formula  space group  theory  enthalpy of mixing ΔH_mix from the R-3m end members Mg2SSe and Mg2TeSe [meV per atom]
Mg4TeSSe2  P2/m  PET-OMAD-S (machine-learned potential)  36.76